Cu substituting for Mg (next to 1 S and 3 Se) in Mg2Cd3S2Se3 in Cm (1 in 6) was studied in DFT (LDA) (remark: doubtful), where its net spin moment of the cell equals 0.311 μB and its largest spin moment on one atom equals 0.097 μB.